DFT results

PBEsol gives tetragonal CdFeO₂ (cadmium iron oxide) [P4/mmm, No. 123] (at a pressure of 3 GPa) a mean atomic volume of 11.2 Å3/atom. SCAN predicts that ZrNbRu2Si2 [Pm] has a density of states within about 0.4 eV of the Fermi energy of 0.545 states/eV per atom.